compound; system; theory; bond length from Ta to the ligand's phenolic O [Å]; r(Ta-oxo) [Å]; length of the Ta–O(H) bond [Å]; tantalum–water bond length [Å]
aqueous [TaO(C6H4O2)(OH)2(H2O)]⁻; "distorted octahedral, singlet, ligand bound by 2 phenolic O; ligand, in any protonation state: catecholate"; B3LYP-D4/C-PCM with no outer waters; 2.074; 1.782; 1.978; 2.492